First-principles data

Task: estimate the ωB97M-V//PBE0-D3(BJ) result for the gas-phase reaction InCl2(NEtMe) → InCl2(NHMe) + C2H4 (remark: not checked against measurements).
Answer: ΔH(298 K) of reaction 81.8 kJ/mol, free energy change ΔG for the reaction at 298 K, 1 bar 31 kJ/mol, free energy change ΔG for the reaction at 500 K, 1 bar -4 kJ/mol and free energy change ΔG for the reaction at 700 K, 1 bar -39 kJ/mol

Task: estimate the LAK on r2SCAN geometries result for an In atom (neighbours O at 2.08, 2.12, 2.14, 2.16 and 2.20 Å; nearest metal Zn at 3.10 Å; 2.26 Å from the defect) at an O vacancy (charge +1; the missing O was bonded to 1 In, 1 Ga and 1 Zn; nearest metals Ga at 1.6 Å, Zn at 1.7 Å, In at 2.3 Å, Zn at 3.4 Å and In at 3.5 Å) in amorphous phase of In-Ga-Zn-O with 5:1:3 cation stoichiometry (remark: a learned potential made the glass; it may ionize in a larger cell; this form is never the stable one in HSE06).
Answer: s-projected atomic spin population (PAW sphere) -0.002 electrons, atomic p spin population (PAW sphere) -0.002 electrons and local d spin magnetization in the PAW sphere 0.003 electrons